compound, space group, case, theory, remark, result
amorphous InGaO_x (In/Ga = 1/2), -, "Ga atom (bonded to 5 O; 3.44 Å from the defect) at interstitial H (charge -1; as H on metal; nearest metals Ga at 1.7 Å, Ga at 1.9 Å, In at 3.3 Å, Ga at 3.4 Å and Ga at 3.4 Å)", HSE06 on r2SCAN geometries, such values missed their lab check; a learned potential made the glass; usually not the lowest form at this charge, ⁷¹Ga QCC (C_Q) -16.1 MHz
amorphous InGaO_x (In/Ga = 3/1), -, "O atom (of a hydroxyl; neighbours In at 2.13 Å (which has 6 O), Ga at 2.20 Å (5 O), In at 2.25 Å (6 O); H at 0.974 Å; 0.97 Å from the defect) at interstitial H (charge +1; as a hydroxyl; nearest metals Ga at 2.2 Å, In at 2.6 Å, In at 2.6 Å, In at 2.7 Å and In at 2.7 Å)", DFT (r2SCAN), "not checked against measurements; a learned potential made the glass; without the cell's charged background, about 0.2 eV higher per unit of positive charge; with the core hole its sign may differ", O 1s XPS binding energy shift (initial-state approximation) referenced to the mean of all O sites in the defect-free film 1.13 eV; initial-state chemical shift of the O 1s XPS binding energy from the same atom's defect-free value 1.38 eV
CH3CH2OH* → CH2CH2OH* + H* on Rh(111) precovered with 3.0 PF3/nm², -, 1.01 nm² cell, harmonic transition-state theory on RPBE//rev-vdW-DF2, -, "300 °C reverse rate constant per site at unit coverages, log10(k/s⁻¹) 8.0"
the reaction CCH2CHCCCHCHC* + O* → CCHCHCCCHCHC* + OH* on Ir(100), -, -, RPBE//rev-vdW-DF2, a much lower path may exist, transition-state energy relative to the separately adsorbed reactants 1.14 eV
unimolecular decomposition of MoCl4Br(g) to MoCl3Br(g) and Cl(g), -, -, CCSD(T)//ωB97X-D3(BJ), not checked against measurements; some of this molecule's thresholds have a large triples correction, bond dissociation energy D_0 1.86 eV
cubic Dy2O3, -, substitutional P on the O site, DFT (r2SCAN), -, phosphorus Bader net charge at a total defect charge of +7 3.86 e
"Be+Si co-substituted AlN in the zinc blende structure (cation site fractions: Be 25%, Si 25%)", -, "stress-free, one quasi-random Al24Be12Si12N48 cell", DFT-LDA, not checked against measurements, relative energy with respect to the wurtzite phase 12.3 meV per formula unit
cubic Y2O3, Ia-3, "substitutional Zr on the Y site adjacent to substitutional Al on the Y site, charge 0, spin 1/2, on the Y site with 6 O at a mean 2.28 Å and the Y site with 6 O at a mean 2.28 Å, about C1 symmetry, nucleus: Al with 4 O at 1.82 to 1.86 Å, part of the defect, 3.26 Å from the atom with the most spin", hybrid DFT (HSE06), -, ²⁷Al CQ -10.6 MHz; η 0.25; net unpaired spin inside the atomic Voronoi polyhedron 0.008 electrons; s-orbital spin population in the atom's PAW sphere 0.004 electrons; PAW-sphere p spin population of the atom 0.001 electrons
amorphous GaZnO_x (Ga/Zn = 1/1), -, "O atom (bonded to 1 Ga and 2 Zn; 3.87 Å from the defect) at an O vacancy holding two H (charge +2; as one H on metal and a hydroxyl; the missing O was bonded to 2 Ga and 1 Zn; nearest metals Ga at 1.8 Å, Zn at 2.2 Å, Ga at 2.9 Å, Zn at 3.1 Å and Ga at 3.2 Å)", DFT (r2SCAN), "not checked against measurements; a learned potential made the glass; without the cell's charged background, about 0.2 eV higher per unit of positive charge; with the core hole its sign may differ", O 1s XPS binding energy shift (initial-state approximation) referenced to the mean of all O sites in the defect-free film -0.50 eV; initial-state chemical shift of the O 1s XPS binding energy from the same atom's defect-free value 0.04 eV
amorphous InZnO_x (In/Zn = 1/2), -, "O atom (bonded to 2 In and 2 Zn; 2.54 Å from the defect) at an O vacancy (charge 0; the missing O was bonded to 2 In and 2 Zn; nearest metals Zn at 2.1 Å, Zn at 2.2 Å, In at 2.3 Å, In at 2.6 Å and Zn at 3.3 Å)", LAK on r2SCAN geometries, "such values missed their lab check; a learned potential made the glass; the sign means little, as η is near 1", C_Q(¹⁷O) 2.82 MHz
amorphous In-Ga-Zn-O (In:Ga:Zn = 1:3:6), -, "O atom (bonded to 4 Zn; 3.26 Å from the defect) at an O vacancy holding one H (charge +1; as H on metal; the missing O was bonded to 1 Ga and 3 Zn; nearest metals Zn at 1.8 Å, Zn at 1.8 Å, Zn at 2.7 Å, Zn at 2.9 Å and Ga at 2.9 Å)", HSE06 on r2SCAN geometries, such values missed their lab check; a learned potential made the glass; includes a lasting rearrangement of the glass, C_Q(¹⁷O) -1.52 MHz
interstitial N in the Cu(100) subsurface, -, "the most weakly bound atom of an adsorbed layer of 5.1 N atoms/nm² (3 per cell), with the others left on the surface, most stable site 2.15 to 4.3 Å deep", r2SCAN+rVV10 on rescaled rev-vdW-DF2 geometries, "the same calculation in rev-vdW-DF2 missed its lab check on pure metals; reference state: metastable, as a structure with two adatoms bonded lies lower", energy referenced to nitrogen adsorbed on the surface 1.19 eV
zinc-blende GaAs, F-43m, "Si on Ga's site next to a vacancy of As, charge 0, Cs symmetry, local vibrational mode: the 2nd highest of 3", DFT (r2SCAN), -, "mode frequency (harmonic) 309 cm^-1; harmonic vibrational frequency (64-site supercell, single k-point) 322 cm^-1; harmonic frequency with the defect's ²⁸Si replaced by ³⁰Si 303 cm^-1"
amorphous GaZnO_x (Ga/Zn = 1/2), -, "O atom (bonded to 1 Ga and 2 Zn; 3.57 Å from the defect) at an O vacancy holding two H (charge +2; as one H on metal and a hydroxyl; the missing O was bonded to 1 Ga and 3 Zn; nearest metals Ga at 1.7 Å, Zn at 2.3 Å, Zn at 2.8 Å, Zn at 3.0 Å and Zn at 3.4 Å)", LAK on r2SCAN geometries, such values missed their lab check; a learned potential made the glass, C_Q(¹⁷O) -3.32 MHz
the reaction SiCl4* → SiCl3* + Cl* on Si-terminated Mo3Si(110) precovered with 3.0 CO per nm², -, 1.35 nm² cell, harmonic transition-state theory on rev-vdW-DF2, "this method missed its lab check on clean surfaces' barriers; DFT didn't follow the whole path; may be too fast, as any rise to the separated fragments isn't counted", log10 of the forward rate constant in s⁻¹ at 200 °C 8.5; log10 of the forward rate constant in s⁻¹ at 300 °C 9.1; log10 of the forward rate constant in s⁻¹ at 400 °C 9.6
amorphous In-Ga-Zn-O (In:Ga:Zn = 2:1:3), -, "O atom (bonded to 3 In and 1 Zn; 2.82 Å from the defect) at an O vacancy (charge 0; the missing O was bonded to 2 In, 1 Ga and 1 Zn; nearest metals In at 1.7 Å, Zn at 1.9 Å, Ga at 2.1 Å, In at 2.7 Å and Zn at 3.7 Å)", LAK on r2SCAN geometries, such values missed their lab check; a learned potential made the glass, C_Q(¹⁷O) 4.45 MHz